Computed values

Formula; Space group; System; Functional; Remark; Electron affinity [eV]; experiment
InAlSbBi; R3m; (11-20) face, 6.9 Å thick layer; SCAN; -; 4.57; -
Ga2TeSe; R3m; 2D slab, number of layers: 1; optB88-vdW; doubtful; 3.95; -
YScInN3; -; film, in (010) orientation,, about 7 Å thick, orientation given in the ordered crystal's axes, with aluminum in place of the outermost yttrium; WC; -; 3.90; -
Sc2Ge2S5; P-3m1; sheet, 2 layers; rev-vdW-DF2; -; 5.19; -
YNbO4; P2/c; (0 0 1) face, 10.5 Å thick layer; BLYP; -; 3.50; -
ZnTa2O6; C2; (001) surface, 17.5 Å film; DFT-PBEsol; -; 2.18; -
AgCuS; Cmcm; (0 1 0) face, 3.4 Å thick layer; PBE+D3(BJ); -; 3.92; -
anatase HfO2; -; (0 0 1) face, 10.5 Å thick layer; DFT-PBEsol; -; 2.39; HfO2 (phase not stated): electron affinity 2.7 eV
Ca2ZnN2; I4/mmm; (1 1 0) face, 10.0 Å thick layer; PBE+D3(BJ); -; 2.57; -
HfZrO4; Cmmm; (0 1 0) face, 6.9 Å thick layer; DFT-PBE; -; 3.72; -
wolframite-type ScTaO4; -; (0 1 0) face, 11.4 Å thick layer; r2SCAN+rVV10; -; 2.88; -
Ga3P2As; Imm2; (0 1 0) face, 11.7 Å thick layer; DFT (LDA); -; 4.47; -
matlockite-type SrFBr; -; (1 0 0) face, 4.2 Å thick layer; rVV10; -; 2.64; -
SnHfO4; I41md; (110) surface, 9.7 Å film; PBE0@PBE; -; 4.60; -
Ge2N2O; Cmc2_1; (0 1 0) face, 11.7 Å thick layer; DFT (LDA); -; 5.25; -
Al2PAs; Cm; (0 1 0) face, 9.9 Å thick layer; DFT-PBE; -; 4.59; -